GeSb2SeTe3 in #160, 2D sheet, 2 layers thick; r²SCAN+rVV10 (remark: doubtful); CBM depth below vacuum 5.16 eV
aluminum nitride (10-10) surface, 8.1 Å slab; HSE06@PBE; CBM depth below vacuum 2.73 eV [measured: AlN (P63mc): electron affinity 1.9 eV]
BiCdO2Cl in #11, 2D sheet, 2 layers thick; PBE+D3(BJ); CBM depth below vacuum 4.04 eV
SnGe4Si (11-20) surface in #156, slab thickness 8.2 Å, H-passivated; r²SCAN; CBM depth below vacuum 3.39 eV
TlVO3 in Pbcm, (010) surface, 21.9 Å film; PBE+U; CBM depth below vacuum 3.83 eV
InAlSb2 in P3m1, (11-20) surface, 6.7 Å film; HSE06@PBE; CBM depth below vacuum 4.26 eV
3R-WS2 in R3m, sheet, 2 layers; HSE06@PBE (remark: doubtful); CBM depth below vacuum 3.53 eV
α-lead(II) oxide in #129, 2D sheet, 2 layers thick; HSE06@PBE; CBM depth below vacuum 2.03 eV
thortveitite-type magnesium pyroarsenate (1 1 0) surface in #12, 10.2 Å slab; GGA-PBE; CBM depth below vacuum 4.16 eV
ThNa2F6 (10-10) surface in #189, 20.7 Å slab; r²SCAN; CBM depth below vacuum 1.09 eV
germanium telluride, thin film exposing the (11-20) face, around 10 angstroms thick, outermost germanium swapped out for tin; DFT-LDA; CBM depth below vacuum 4.35 eV
ordered SnSe0.5Te0.5 in #12, 2D sheet, 2 layers thick; HSE06@PBE; CBM depth below vacuum 3.36 eV